Calculated properties

compound & symmetry & system & theory & remark & energy of substitution [eV] \\
\hline
hcp Ni & P63/mmc & Ga substituting for Ni, 1 in 36 & DFT (PBEsol) & - & -1.14 \\
In5Ga3Se8 & Pm, monoclinic & I(Se) (site 8 of 8), 1 in 16 & r2SCAN+rVV10 & - & 1.26 \\
In7As4Sb3 & R3, rhombohedral & P(As) (site 2 of 2), 1 in 8 & MS-PBEl & doubtful: it includes the strain energy of another functional's geometry & 0.13 \\
BaCa3Ir & R-3m & K substituting for Ba, 1 in 7 & hybrid DFT (HSE06) & doubtful: it includes the strain energy of another functional's geometry & 0.22 \\